Simulation summary

Calculations on AlRuMg [No. 38] with vdW-DF3-opt1 yield a density of states within about 0.2 eV of the Fermi level of 0.377 states/eV per atom. Calculations on C20H12F2N4O4 [No. 15] ((100) in-plane biaxial strain of +1%) with rVV10 yield an energy relative to the unstrained cell of 0.103 meV/atom and a mean in-plane stress, positive in tension of 0.201 GPa. With mBJ, we obtain for HfLiNaTeO6 [No. 146] a mean electron mass of 0.97 m_e. With r²SCAN, we obtain for W5Nb2Ta [No. 38] a density of states within about 0.4 eV of the Fermi level of 0.520 states/eV per atom and an energy relative to the I4/mmm order of -3.474 meV/atom.